HSE06 run on D024 ZrPt3 (space group P63/mmc), Hf substituting for Zr (site 2 of 2), 1 in 8 finished: average DOS within approximately ±0.4 eV of the Fermi level = 0.110 states/eV per atom
r2SCAN run on LaRuIrP2 (space group P4/nmm), neutral H(i) center, 30 atoms/cell finished: average DOS within approximately ±0.4 eV of the Fermi level = 0.333 states/eV per atom
rVV10 run on NbMo2Se2Te4 (space group P3m1), Sb(Te) center (site 3 of 4), substituted fraction x = 1/16 (remark: doubtful: the cells may differ in a second way, such as a distortion that only some of them made, so their differences needn't come from the stated change) finished: average DOS within approximately ±0.4 eV of the Fermi level = 0.583 states/eV per atom
PBEsol run on Np2Pd2In (space group P4/mbm) (remark: not the ground state) finished: average DOS within approximately ±0.4 eV of the Fermi level = 2.908 states/eV per atom, spin polarisation in the vicinity of the Fermi level = 78.24 %, maximum local spin moment = 3.420 μ_B
PBEsol run on GaAl2N2P (space group P3m1) finished: average DOS within approximately ±0.4 eV of the Fermi level = 0.085 states/eV per atom, GH = 65.14 GPa, E_VRH = 168.4 GPa, C11 = 224.8 GPa, C12 = 78.90 GPa, C13 = 86.53 GPa
WC run on ordered In0.5Ga0.5S (space group I4/mcm) finished: average DOS within approximately ±0.4 eV of the Fermi level = 0.121 states/eV per atom
r2SCAN+SOC run on FeCoPd2P2 (space group P-4m2) finished: average DOS within approximately ±0.4 eV of the Fermi level = 0.544 states/eV per atom
optB88-vdW run on Hf3Rh2Al3 (space group P-62m), In(Al) center, substituted fraction x = 1/9 finished: average DOS within approximately ±0.4 eV of the Fermi level = 0.506 states/eV per atom
PBEsol run on Nb2MoSiGe (space group Pmc21) finished: average DOS within approximately ±0.4 eV of the Fermi level = 0.640 states/eV per atom, GH = 115.7 GPa, E_VRH = 293.0 GPa, maximum zone-centre vibrational frequency of the computational cell = 417.4 1/cm, energy relative to the composition-weighted average of Nb2MoSi2 and Nb2MoGe2 in their P4/mbm forms = 1.057 meV/atom, Poisson's ratio (Hill) = 0.266
BEEF-vdW run on Sc3ZrSn2N2 (space group P3m1), Ti(Zr) center, substituted fraction x = 1/4 finished: average DOS within approximately ±0.4 eV of the Fermi level = 0.416 states/eV per atom
SCAN+rVV10 run on Ba2Nb5O9 (space group P4/mmm), Hf(Nb) center (4-fold site), doped with 20% hafnium finished: average DOS within approximately ±0.4 eV of the Fermi level = 0.241 states/eV per atom
HSE06 run on NiTi (space group Pnma), Nb(Ti) center, substituted fraction x = 1/16 finished: average DOS within approximately ±0.4 eV of the Fermi level = 0.571 states/eV per atom
PBEsol run on Ag2CuSnS4 (space group I-4), neutral O interstitial, 32-atom cell finished: average DOS within approximately ±0.4 eV of the Fermi level = 0.500 states/eV per atom
HSE06 run on Ni2AuIn (space group P4/mmm), neutral In(Au) center, 32 atoms/cell (remark: doubtful: the average over energy may be far from the value at the Fermi level itself, and can even change the other way) finished: average DOS within approximately ±0.4 eV of the Fermi level = 0.270 states/eV per atom
r2SCAN+D3(BJ) run on ZrSn3S7Te (space group P3m1), neutral Te-on-Sn antisite (site 3 of 3), 36-atom cell finished: average DOS within approximately ±0.4 eV of the Fermi level = 0.179 states/eV per atom
r2SCAN+rVV10 run on Co3NiCu4 (space group Amm2), neutral V(Cu) center (next to 4 Co, 6 Cu and 2 Ni), 32 atoms/cell finished: average DOS within approximately ±0.4 eV of the Fermi level = 0.722 states/eV per atom, spin polarisation in the vicinity of the Fermi level = -61.77 %, total spin magnetic moment of the cell = 25.24 μ_B, maximum local spin moment = 2.010 μ_B
r2SCAN run on LaAuCuGa2 (space group Cmme), Zn substituting for Au, 1 in 6 finished: average DOS within approximately ±0.4 eV of the Fermi level = 0.492 states/eV per atom
r2SCAN run on MnRu2As (space group P4/mmm), neutral As(Mn) center, 32 atoms/cell finished: average DOS within approximately ±0.4 eV of the Fermi level = 0.534 states/eV per atom, spin polarisation in the vicinity of the Fermi level = 59.73 %, total spin magnetic moment of the cell = 27.41 μ_B, maximum local spin moment = 3.766 μ_B
optB88-vdW run on BaNiRuGe2 (space group I-4m2), Fe(Ru) center, substituted fraction x = 1/5 finished: average DOS within approximately ±0.4 eV of the Fermi level = 0.442 states/eV per atom
SOGGA run on L12 TiPd3, Pt(Pd) center, doped with 4.17% platinum finished: average DOS within approximately ±0.4 eV of the Fermi level = 0.840 states/eV per atom
HSE06 run on CaPd4Ga2Al (space group R-3m), neutral Al-on-Ga antisite, 32-atom cell finished: average DOS within approximately ±0.4 eV of the Fermi level = 0.248 states/eV per atom
r2SCAN run on NbSn2S6, neutral V(Sn) center in a sheet, 36 atoms/cell finished: average DOS within approximately ±0.4 eV of the Fermi level = 0.353 states/eV per atom
BLYP run on ordered YTa0.5Nb0.5Si (space group P-4m2) finished: average DOS within approximately ±0.4 eV of the Fermi level = 0.796 states/eV per atom
LDA run on Hf2TiS2Se4 (space group P-3m1), neutral Ti(Hf) center, 36 atoms/cell (remark: doubtful: the average over energy may be far from the value at the Fermi level itself, and can even change the other way) finished: average DOS within approximately ±0.4 eV of the Fermi level = 0.280 states/eV per atom
r2SCAN run on ordered Hf0.5Ti0.5As0.5P0.5 (space group P-6m2) finished: average DOS within approximately ±0.4 eV of the Fermi level = 0.339 states/eV per atom
LDA run on Sc2InC (space group R-3m) finished: average DOS within approximately ±0.4 eV of the Fermi level = 0.582 states/eV per atom
optB88-vdW run on TaMoN (space group P4/nmm), Cd substituting for Ta, 1 in 8 finished: average DOS within approximately ±0.4 eV of the Fermi level = 0.295 states/eV per atom
r2SCAN run on TiNi2ZnAl4 (space group C2/m), Mn(Ti) center, substituted fraction x = 1/4 finished: average DOS within approximately ±0.4 eV of the Fermi level = 0.386 states/eV per atom, spin polarisation in the vicinity of the Fermi level = 0.50 %, total spin magnetic moment of the cell = 2.067 μ_B, maximum local spin moment = 3.339 μ_B
optB88-vdW run on MoCo3Si5 (space group I-4m2), neutral Co interstitial, 36-atom cell finished: average DOS within approximately ±0.4 eV of the Fermi level = 0.276 states/eV per atom
PBEsol run on Fe3Co2Pt4Ni (space group Pmm2), Pd(Pt) center (next to 8 Fe, 1 Ni and 3 Pt), substituted fraction x = 1/16 finished: average DOS within approximately ±0.4 eV of the Fermi level = 0.958 states/eV per atom, spin polarisation in the vicinity of the Fermi level = -46.13 %, total spin magnetic moment of the cell = 56.55 μ_B, maximum local spin moment = 2.900 μ_B
PBEsol run on Ba2CaBiO6 (space group R-3), Cd(Ca) center, substituted fraction x = 1/4 finished: average DOS within approximately ±0.4 eV of the Fermi level = 0.815 states/eV per atom
HSE06 run on ordered MgRh2Sn0.5Ge0.5 (space group P4/mmm), neutral O(i) center, 32 atoms/cell finished: average DOS within approximately ±0.4 eV of the Fermi level = 0.236 states/eV per atom